First-principles data

At the WC level, SrIn3 (Pm-3m) shows a softest optical mode frequency at q = 0 (negative if unstable) of 58.18 cm⁻¹.

According to PET-OMAD-S+D3(BJ) (machine-learned potential), carbon disulfide (Cmce) (at 4 GPa) has a softest optical mode frequency at q = 0 (negative if unstable) of 69.71 cm⁻¹.